Calculated properties

With SevenNet-0+D3(BJ) (machine-learned potential), we obtain for rhombohedral K2Sn2O3 in R-3m a ΔEf of -1.56 eV atom⁻¹.
With revPBE, we obtain for RuCoIr2Si8 in Cmmm (remark: doubtful: it includes the strain energy of another functional's geometry) a ΔEf of -0.34 eV atom⁻¹.